DFT results

β-Ga2O3 (C2/m) with Ta on 8.33% of the Ga sites (3.2×10²¹ cm⁻³), periodic array of neutral dopants, site beside 6 O, at the undoped r2SCAN lattice, site symmetry m, no spin-orbit coupling by LAK on r2SCAN geometries (remark: not checked against measurements; dopant states pin the Fermi level, so the carrier count is an estimate) → mean energy of the third-lowest majority-spin Ta d level in the conduction band (above the valence band edge) 5.47 eV, bottom of the third-lowest majority-spin Ta d level in the conduction band (above the valence band edge) 5.42 eV, top of the third-lowest majority-spin Ta d level in the conduction band (above the valence band edge) 5.62 eV, filling of the third-lowest majority-spin Ta d level in the conduction band 0.0 %, share on Ta of the third-lowest majority-spin Ta d level in the conduction band 73 %